DFT results

La6In5Sn (Cmmm)
functional: r²SCAN
density of states at the Fermi level with spin-orbit coupling: 0.40 per eV per atom

Ba₂Ca₂P₂O (I4/mmm, no. 139)
functional: HSE
calculated smallest direct gap: 1.14 eV
calculated E_gap with SO coupling: 1.09 eV

C₂H₈N₅O₃P (P2₁/c, no. 14)
functional: r2SCAN+rVV10
VB1–VB2 splitting: 0.00 eV

Ba6Pt2Br3Cl (C2/m)
functional: r2SCAN+rVV10
⟨q_Bader⟩(Ba): 1.24 e
⟨q_Bader⟩(Pt): -1.91 e
⟨q_Bader⟩(Br): -0.90 e
⟨q_Bader⟩(Cl): -0.92 e

La₈AgAl₂ (Immm, no. 71)
functional: r²SCAN
ε1 at 633 nm: -12
imaginary part of the relative permittivity at 633 nm: 24

CoAl₄B₂O₁₀ (P2₁/c, no. 14)
functional: r2SCAN+U
B/G: 1.58
longitudinal sound velocity: 10.2 km/s
speed of sound (transverse waves): 6.00 km/s
mean sound speed: 6.65 km/s
Debye temperature θD: 976 K
minimum lattice contribution to the thermal conductivity: 3.0 W m-1 K-1

C11H11ClN2O6S (P-1)
functional: r2SCAN+rVV10
volume per atom: 10 Å^3/atom

NdHo₃S₆ (P2₁/m, no. 11)
functional: r2SCAN shifted to the HSE06 gap
remark: 4f levels left out
calculated blueshift of the absorption onset from the bandgap: 0.67 eV
direct absorption onset at α = 10 μm⁻¹: 3.81 eV
direct-transition absorption coefficient α(589 nm): 0.045 per μm
ideal PCE at 0.5 μm absorber thickness (direct transitions only): 10.0 %